DFT results

Task: estimate the PBEsol result for a 2D slab of MoReSSe7W2 (remark: doubtful: the cells may be in different spin or electronic states, so their differences needn't come from the stated change).
Answer: alloy formation energy referenced to the corresponding W2MoReS8 and W2MoReSe8 sheets 2.468 meV per atom